Simulation summary

Q: What does HISS + transition-state theory with a kT/h prefactor give for a Si dangling bond back-bonded to three Si atoms near the Si<sub>2</sub>N<sub>2</sub>O/Si(001) interface (1.0 Å into the Si from interface 2, total charge 0, reaction: Si-H → bare Si + H in a nearby bond) (remark: one path at one site in one model; the same calculation in HSE06 missed its lab check)?
A: The decadic logarithm of the forward rate constant in 1/s, corrected for zero-point energy, at 125 °C is -20.4, the decadic logarithm of the forward rate constant in 1/s, corrected for zero-point energy, at 400 °C is -6.6, the zero-point-corrected log10 of the reverse reaction rate in s⁻¹ at 125 °C is 5.4 and the zero-point-corrected log10 of the reverse reaction rate in s⁻¹ at 400 °C is 8.7.